First-principles data

Experiment gives GeTe2 (cubic) an optical gap of 0.7 eV (film, annealed at 200 °C, crystallised, some Te-Te bonds, Tauc plot). GeTe2 in P-3m1 was studied in r2SCAN+rVV10, where its calculated E_gap equals 0.00 eV.
Within r2SCAN+rVV10, silver sesquioxide (Ag2O3) in Fdd2, no. 43 is found to have a net spin moment of 0.00 μB/atom.
Li3Ca3RhPd2 in P-62m was studied in BEEF-vdW, where its net spin moment equals 0.00 μB/atom.
NaSr7Al4Nb4O24 in P-43m was studied in DFT-r2SCAN, where its crystal density equals 5.30 g/cm^3, its energy above the convex hull of competing phases equals 23 meV/atom, its E_coh per atom equals 6.22 eV/atom and its DOS at the Fermi level equals 0.31 per eV per atom.
Within DFT-r2SCAN, a (100)-oriented surface of LuInF6 (lutetium indium fluoride) in Pmn2_1, no. 31 is found to have an ionization potential (IP) of 9.62 eV.
Within DFT-r2SCAN, CuMn2CrO6 in C2/m is found to have a crystal density of 4.40 g/cm^3, an energy above the convex hull of competing phases of 64 meV/atom and an E_coh per atom of 4.93 eV/atom.
Within DFT-r2SCAN, Ca4SmAsS4 in I4/m, no. 87 is found to have a formation energy per atom of -2.28 eV/atom.
Within r2SCAN+D4, the (010) surface of LaHgSb in Cmcm is found to have a surface formation energy of 0.35 J m-2.
A (0001)-oriented surface of Bi2Si3S9 in P6_3/m, no. 176 was studied in r2SCAN+rVV10, where its surface formation energy equals 0.25 J m-2.
Within DFT-r2SCAN, LiSb3O8 in P2_1/c, no. 14 is found to have a B0 of 152 GPa.
Within r2SCAN+rVV10, a (20-21)-oriented surface of Ba2O (barium oxide) in P-3m1, no. 164 is found to have a workfunction of 2.57 eV.
The (112) surface of CdZn(NH2)F3 in Cmc21 was studied in DFT-r2SCAN, where its surface formation energy equals 0.40 J m-2.
Ni13Ir8B8 (nickel iridium boride) in Fm-3m, no. 225 was studied in DFT-r2SCAN, where its crystal density equals 13.13 g/cm^3, its energy above the convex hull of competing phases equals 40 meV/atom, its E_coh per atom equals 5.94 eV/atom and its DOS at the Fermi level equals 0.51 per eV per atom.
Bi2Si3O9 in P63/m was studied in DFT-r2SCAN, where its net spin moment equals 0.00 μB/atom.
Li8TaNb7O24 in R3 was studied in DFT-r2SCAN, where its net spin moment equals 0.00 μB/atom.
Within r2SCANh, Mg15Hf16RuN32 (magnesium hafnium ruthenium nitride) in P-4m2, no. 115 is found to have a net spin moment of 0.00 μB/atom.